DFT results

- ruthenium (10-11) surface with adsorbed CN, 0.93 nm² of surface per periodic cell: r2SCAN+rVV10//rev-vdW-DF2 average formation energy per adsorbate at a coverage of 1.1 nm⁻², relative to gas-phase CH4, NH3 and H2 1.23 eV, average formation energy per adsorbate at a coverage of 2.2 nm⁻², relative to gas-phase CH4, NH3 and H2 1.23 eV, average formation energy per adsorbate at a coverage of 3.2 nm⁻², relative to gas-phase CH4, NH3 and H2 1.28 eV, average formation energy per adsorbate at a coverage of 4.3 nm⁻², relative to gas-phase CH4, NH3 and H2 1.39 eV, average formation energy per adsorbate at a coverage of 5.4 nm⁻², relative to gas-phase CH4, NH3 and H2 1.58 eV, average formation energy per adsorbate at a coverage of 7.6 nm⁻², relative to gas-phase CH4, NH3 and H2 1.84 eV